When a defect pair of a fluorine-on-oxygen substitution and a nitrogen-on-oxygen substitution in monoclinic gallium oxide (in its lowest form at each charge) is calculated with r²SCAN (remark: the pair may not be bound; not checked against measurements), the lowest of the three principal elastic dipole components, charge +2, Fermi level pinned to the VBM (positive = lattice dilation) is -4.4 eV, the middle principal elastic dipole moment at charge +2, Fermi level at VBM (sign convention: positive expands the crystal) is 8.5 eV and the highest elastic dipole principal value for the defect with charge +2, Fermi level at the top of the valence band (expansion positive) is 10.2 eV.
When a full inhibitor layer of CF3COOH (bound by CF3COOH → C2OF3* + O* + ½ H2) on clean W(110) (1.48 nm² cell, 3.4 molecules per nm²) is calculated with rev-vdW-DF2//r²SCAN+rVV10 (remark: r2SCAN+rVV10 missed its lab check on layers' densities and losses; the first product reacted further), the mean reaction energy per molecule is -3.75 eV and the adsorption reaction energy of the weakest-bound molecule in the layer (negative = exothermic) is -3.21 eV.
We ran a mean-field microkinetic model on optB88-vdW//rev-vdW-DF2 (worse than guessing on published processes) on the Ir(CH2CHCH2)3–purge–SiH3Cl–purge sequence for thermal ALD of IrSi on the Si-terminated IrSi(011) substrate (lattice constants b < a < c) (doses: 10 Pa for 2 s then 100 Pa for 10 s, with 5 s purges) (remark: this model missed its lab check; growth from the precursor alone may be false; the model has no sink for the precursor's carbon, so any that stays limits growth; some by-products' volatility is assumed; self-limited growth, with solid C favoured) and found that its net growth per cycle (GPC) of Ir at 200 °C is 1.5 atoms/nm² and its net growth per cycle (GPC) of Si at 200 °C is 2.1 atoms/nm².
When vacancy-mediated gold diffusion in titanium carbide (TiC) (Fm-3m) (on C's site, paired with a vacancy of C, rich limits set by the pure elements or spontaneous vacancies, ignoring other compounds) is calculated with PBEsol on r²SCAN geometries (remark: the same calculation in r2SCAN missed its lab check; diffusion in real samples may be far faster), the Q with thermal equilibrium vacancies (Ti-rich limit) is 2.92 eV and the Q with thermal equilibrium vacancies (C-rich limit) is 3.59 eV.
When gaseous NiOF⁺ (quintet, cation of: fluorooxonickel) is calculated with B2GP-PLYP-D3(BJ)//ωB97X-D3(BJ) (remark: the triplet is spin-contaminated, so the true gap may differ much; a ground state's spin is unsure), the electronic energy of the triplet state with respect to the quintet state is 0.65 eV.
We ran rev-vdW-DF2 on r²SCAN+rVV10 geometries on Hf adatom on pristine freestanding monolayer h-BN (remark: not checked against measurements) and found that its Eb for penetration through the sheet, from the landing site is 3.59 eV.
We ran PBEsol on r²SCAN+rVV10 geometries on anatase TiO2 with 1 Ca for Ti and 1 O vacancy in 8 formula units (lowest arrangement found, stress-free, space group Cm, the ideal anatase cell's axes a ≤ b) (remark: not checked against measurements; the anatase cell is probably only metastable) and found that its site-averaged aa component of the Ti Born effective charge tensor is 6.23 e, its ⟨Z*bb⟩ of Ti is 5.34 e, its mean Z*cc(Ti) is 5.48 e, its site-averaged aa component of the Ca Born effective charge tensor is 2.76 e, its ⟨Z*bb⟩ of Ca is 2.00 e and its mean Z*cc(Ca) is 2.79 e.
When a defect pair of a selenium substitutional and the oxygen interstitial in silicon (Si) (net spin 1 μB at charge +1 and 0 μB at charge 0) is calculated with r²SCAN (remark: such energies were too low in their lab check), the vertical transition energy for radiative electron capture, initial charge state +1 is 0.13 eV, the vertical absorption energy for exciting an electron from the defect at charge 0 to the conduction band is 0.16 eV, the photon energy of vertical emission on hole capture at charge 0, if radiative is 0.61 eV and the Franck-Condon photoionization energy for hole release from charge +1 is 0.64 eV.
We ran LAK on r²SCAN geometries on R3m-structured InGaZnO4 with 4.9×10²⁰ Si atoms per cubic centimeter in place of 4% of its In atoms (crystal with Ga and Zn in separate layers, periodic array of neutral dopants, at the undoped r2SCAN lattice, no spin-orbit coupling) (remark: not checked against measurements) and found that its εF − εc is 0.759 eV.
We ran ωB97M-V//ωB97X-D3(BJ) on gaseous GaS (name: gallium monosulfide) and found that its energy of the relaxed cation relative to the cation at the neutral geometry is -0.44 eV and its energy change on structural relaxation of the anion after vertical electron attachment is -0.03 eV.
We ran rev-vdW-DF2//r²SCAN+rVV10 on tetrakis(tert-butoxo)hafnium adsorbed on a full inhibitor layer of ethanol (bound by EtOH → C2H5O* + ½ H2; 5.7 per nm²) on bare Ru(0001) (1.57 nm² cell) (remark: not checked against measurements) and found that its adsorption energy for molecular (undissociated) adsorption, negative if favorable is -0.73 eV.
We ran a collision-limit estimate on ωB97M-V//PBE0-D3(BJ) on the gas-phase reaction Mo(CO)5(py) → Mo(CO)5 + pyridine (py: pyridine) (remark: not checked against measurements) and found that its log10 of the upper limit to the high-pressure-limit rate constant (s⁻¹) at 200 °C is 4.2, its log10 of the upper limit to the high-pressure-limit rate constant (s⁻¹) at 300 °C is 6.8 and its log10 of the upper limit to the high-pressure-limit rate constant (s⁻¹) at 400 °C is 8.6.
When a C atom (in C3H9Si; bonded to 3 H and Si; one of 3 alike) of the adsorbed product of the step O-H* + SiMe3(NMe2) → O-SiMe3* + HNMe2 on amorphous InGaZnO4 with a surface OH density of 6.9 nm⁻² (coverage 0.86 per nm²) is calculated with PBEsol ΔSCF on r²SCAN+rVV10 geometries (remark: not checked against measurements; one small patch, and a learned potential made the glass; the surface is metastable, as it has a lower form; the product may have lower forms), the C 1s CLS (reference: C bonded to 3 H and 1 Si in gaseous TMSDMA) is -0.98 eV.
When the reaction hfac* → CHC(CF3)O* + CF3CO* on Rh(111) (hfac: hexafluoroacetylacetonate) is calculated with r²SCAN+rVV10//rev-vdW-DF2 (remark: the same calculation in rev-vdW-DF2 missed its lab check; the slab's lower magnetic state isn't used), the activation barrier relative to the adsorbed reactant is 0.78 eV.
When a Zn atom (bonded to 4 O; 3.86 Å from the defect) at an O vacancy holding two H (charge +2; as one H on metal and a hydroxyl; the missing O was bonded to 1 In and 3 Zn; nearest metals Zn at 2.0 Å, Zn at 2.3 Å, Zn at 2.4 Å, In at 2.4 Å and Zn at 3.2 Å) in amorphous InZnO_x (In/Zn = 1/3) is calculated with r²SCAN (remark: such values missed their lab check; a learned potential made the glass), the ⁶⁷Zn quadrupole coupling C_Q (eQV_zz/h) is -14.7 MHz and the EFG asymmetry parameter η is 0.78.
We ran RPBE//rev-vdW-DF2 on the reaction MoBr4(g) + N2H4(g) → Mo(s) + N2(g) + 4 HBr(g) (remark: this method missed its lab check, putting depositions too far uphill) and found that its reaction energy (electronic) is 0.64 eV, its free energy of reaction, ΔGr, at 200 °C and a partial pressure of 1 bar for each gas is -1.68 eV, its free energy of reaction, ΔGr, at 300 °C and a partial pressure of 1 bar for each gas is -2.05 eV and its free energy of reaction, ΔGr, at 400 °C and a partial pressure of 1 bar for each gas is -2.43 eV.
When a surface Ru atom (bonded to 6 Al and 4 Ru, and to C of the adsorbate; 0.1 Å above the adsorbate-free surface's top heavy atom; one of 2 alike) beside intact adsorbed CH2 on clean (110) surface of RuAl (coverage 1.00 per nm²) is calculated with r²SCAN ΔSCF on r²SCAN+rVV10 geometries (remark: its lab check passed, but had no case like this; its calibration, in a metal, may not carry over), the Ru 3d5/2 XPS peak position on a Fermi-referenced binding-energy scale calibrated with one measured line is 278.97 eV.
When AsO⁻ formation by electron attachment to gas-phase As(O)H with loss of a neutral hydrogen atom is calculated with B2GP-PLYP-D3(BJ)//ωB97X-D3(BJ) (remark: not checked against measurements), the thermochemical onset at 0 K is 1.14 eV.
We ran HSE06 on r²SCAN+rVV10 geometries on the 180° polarization domain wall on the (100) plane of orthorhombic ZrO2 (space group No. 29, Pca2_1) (with the tetragonal pattern kept and the polar layers in register, strained across the polar axis by -1.5% along a and 0% along b) (remark: not checked against measurements) and found that its calculated electronic band gap (of a single domain, on the supercell's k-mesh) is 5.55 eV, its calculated electronic band gap (with the walls, on the supercell's k-mesh) is 5.43 eV, its ΔEv (relative to single domain) is 0.03 eV and its CBM relative to the single-domain CBM is -0.09 eV.
We ran rev-vdW-DF2 on CH3CH(ads) → CH3(ads) + CH(ads) on δ-Ni2Si(100) with Ni termination, axes b < a < c and found that its transition-state C–C bond length for the bond being broken is 2.07 Å, its rigid-slab imaginary frequency at the first-order saddle point, given as a positive number is 350 cm⁻¹, its q_Bader(ads) at the TS is -0.96 e and its zero-point energy contribution to the forward activation barrier is -0.08 eV.
We ran CCSD(T) with measured sublimation enthalpies and rev-vdW-DF2's formation energy of the solid on the reaction NiCp2(g) + Si2H6(g) → NiSi2(s) + 2 CpH(g) + 2 H2(g) and found that its heat of reaction at 298 K (ΔH) is -1.90 eV.
When the reaction Al(dmap)(CH3)2* → Al(dmap)(CH3)* + CH3* on Al-terminated θ-CuAl2(001) (dmap: 1-dimethylamino-2-propoxide) is calculated with optB88-vdW//rev-vdW-DF2 (remark: this method puts whole depositions too far uphill), the ΔEr (each adsorbed species calculated separately) is -0.10 eV.
We ran r²SCAN on Sc4BCl6 (Pbam) (r2SCAN structure, axes c < a < b) and found that its G/A (ballistic) across (111) is 0.232 ×10¹⁵ S/m².
We ran CCSD(T)//ωB97X-D3(BJ) on the gas-phase dissociative ionization e⁻ + C2H → C2 + H⁺ + 2 e⁻ (parent molecule: ethynyl radical) (remark: not checked against measurements) and found that its thermochemical onset at 0 K is 18.47 eV.